Simulation summary

Within transition-state theory on HSE06-D3(BJ)//r²SCAN+rVV10, the reaction O-H* + AlMe2(OiPr) → O-AlMe2* + iPrOH (AlMe2(OiPr) = isopropoxodimethylaluminium) at a full inhibitor layer of bis(dimethylamino)dimethylsilane (bound by SiMe2(NMe2)2 + H* → SiC4H12N* + C2H7N; 1.8 per nm²), less one molecule per cell, on amorphous Al$_{2}$O$_{3}$ surface with an OH density of 7.2 nm⁻² (10 Pa gas pressure, 1.11 nm² cell) (remark: not checked against measurements; one patch of a glass that a learned potential made; the slab has a lower form; with estimated vibrations) is found to have a log10 of the rate constant of the reaction from the adsorbed state in s⁻¹ (250 °C) of 5.9. Within HSE06 on r²SCAN geometries, an O atom (bonded to 2 In and 1 Ga; 3.29 Å from the defect) at interstitial H (charge +1; as a hydroxyl; nearest metals In at 2.6 Å, Ga at 2.8 Å, In at 2.8 Å, Ga at 3.0 Å and Ga at 3.0 Å) in amorphous In-Ga oxide (In:Ga = 1:1) (remark: such values missed their lab check; a learned potential made the glass) is found to have a quadrupole coupling C_Q of ¹⁷O of 5.89 MHz. An In atom (bonded to 5 O at 2.06 to 2.31 Å) in amorphous In-Ga-Zn oxide (In:Ga:Zn = 5:1:3) (defect-free, quenched sample 3) was studied in r²SCAN with semicore states (remark: such values missed their lab check, which had only other elements; a learned potential made the glass), where its quadrupole coupling C_Q of ¹¹⁵In equals 356 MHz. Within binary-encounter-Bethe (BEB) theory on Hartree-Fock orbitals with an ωB97M-V threshold, gaseous NbF5(NH3) (name: amminepentafluoroniobium) (remark: not checked against measurements; Hartree-Fock's electronic state may differ from DFT's) is found to have an electron-impact ionization rate coefficient (Maxwellian electrons, kT = 2 eV) of 1.8e-17 m³/s, an electron-impact ionization rate coefficient (Maxwellian electrons, kT = 3 eV) of 3.2e-16 m³/s, an electron-impact ionization rate coefficient (Maxwellian electrons, kT = 5 eV) of 4.2e-15 m³/s and an electron-impact ionization rate coefficient (Maxwellian electrons, kT = 10 eV) of 3.8e-14 m³/s.